Calculations on Pt$_3$VTe$_8$ (P2/m) with PBE+D3(BJ) yield a ⟨d$_{NN}$⟩ (Te site, 3-fold coordination) of 2.706 Å. With PBE+D3(BJ), we obtain for AsPTe$_3$ (C2/m) a ⟨d$_{NN}$⟩ (Te site, 3-fold coordination) of 2.755 Å. Calculations on SnVTe$_4$ (P2/m) with PBE+D3(BJ) yield a ⟨d$_{NN}$⟩ (Te site, 3-fold coordination) of 2.841 Å. Calculations on monoclinic HfZrTi₂Te₈ (P2/m) with r²SCAN+D3(BJ) yield a ⟨d$_{NN}$⟩ (Te site, 3-fold coordination) of 2.827 Å. With PBE+D3(BJ), we obtain for InTe (C2/m) a ⟨d$_{NN}$⟩ (Te site, 3-fold coordination) of 2.922 Å. Calculations on MgInTe2I (P2/m) with DFT (PBEsol) yield a ⟨d$_{NN}$⟩ (Te site, 3-fold coordination) of 2.857 Å. With PBE+D3(BJ), we obtain for TaPtTe4 (P2/m) a ⟨d$_{NN}$⟩ (Te site, 3-fold coordination) of 2.750 Å. With PBE+D3(BJ), we obtain for ordered In$_{0.5}$Ga$_{0.5}$Te (Pm) a ⟨d$_{NN}$⟩ (Te site, 3-fold coordination) of 2.773 Å. With rev-vdW-DF2, we obtain for MoSnTe$_4$ (P2/m) a ⟨d$_{NN}$⟩ (Te site, 3-fold coordination) of 2.889 Å.